First-principles data

Q: What does PBEsol on HSE06 geometries give for the (B_Al + Ga_Al) complex in AlN (charge +1, spin 1/2, about C1 symmetry, nucleus: Al with 4 N at 1.87 to 1.90 Å, 1.9 Å from the atom with the most spin)?
A: The quadrupole coupling constant CQ(²⁷Al) is 4.92 MHz and the integrated spin magnetization in the atom's Voronoi volume is 0.003 electrons.

Q: What does DD-PBE0 on HSE06 geometries give for the (Ga_Al + Ge_Al) complex in alpha-Al₂O₃ (No. 167) (charge 0, spin 1/2, about C3 symmetry, nucleus: Al with 6 O at 1.84 to 1.99 Å, 3.47 Å from the atom with the most spin, mean of 3 alike) (remark: this charge is never the stable one)?
A: The quadrupole coupling constant CQ(²⁷Al) is -3.34 MHz and the integrated spin magnetization in the atom's Voronoi volume is 0.002 electrons.